First-principles data

| crystal | case | theory | remark | result |
|---|---|---|---|---|
| unmodified tungsten (110) | ordered monolayer of the thiol C6H5F9S (R-SH → RS* + ½ H2, R = 1H,1H,2H,2H-perfluorohexyl), 2.83 molecules/nm², 1 per cell | rev-vdW-DF2 | this kind of calculation missed its lab check; such changes were mostly too negative | work function change upon coating -0.23 eV |
| non-polar orthorhombic (Pbcn) HfO2 with Ti on 6.25% of the cation sites | clamped to the polar phase's (111) plane at +2% biaxial strain, in its own lowest orientation, one quasi-random Hf30Ti2O64 cell | LDA | not checked against measurements | smallest of the three pseudocubic lattice parameters 4.938 Å; second-longest pseudocubic lattice parameter 5.103 Å; longest pseudocubic axis 5.464 Å |
| the gas-phase reaction Zn(OEt)2 + HF → ZnF(OEt) + EtOH | - | CCSD(T)//PBE0-D3(BJ) | not checked against measurements | ΔH_298K for the reaction -23.0 kJ mol⁻¹ |
| Si-O hydrolysis of Si(NHSiH3)(OSiH3)(OH)-OSiH3 (SiON cluster model) by H2O(l) | in neat water with 3 additional explicit waters, associative route | ωB97M-V/SMD//B3LYP-D4 | this method missed its lab check; in ωB97M-V/SMD it lies below a neighboring minimum, so is no barrier from that side | free energy of the Si–O bond-forming transition state TS1 relative to the isolated reactants at 25 °C 45.6 kJ mol⁻¹; Gibbs free energy change from the isolated reactants to the second transition state (hydrogen transfer) at 25 °C 78.0 kJ mol⁻¹; G(TS3, H transfer) − G(isolated reactants) at 25 °C 79.0 kJ mol⁻¹; ΔG(isolated reactants → Si–O cleavage TS4) at 25 °C 71.9 kJ mol⁻¹ |